{"compound": "dissociation of Ir(cyclo[C(CH2)CHCHCHCH])(COD)* into Ir(COD)* and cyclo[C(CH2)CHCHCHCH]* on the Ir(100) surface", "system": "cod: 1,5-cyclooctadiene", "method": "rev-vdW-DF2", "r(Ir···C) of the scissile bond in the transition structure [Å]": 2.79, "absolute value of the transition-state imaginary frequency, frozen slab [cm^-1]": 139, "net atomic Bader charges summed over the adsorbate in the transition state [e]": 0.03, "E_ZPE(TS) − E_ZPE(IS) [eV]": 0.05}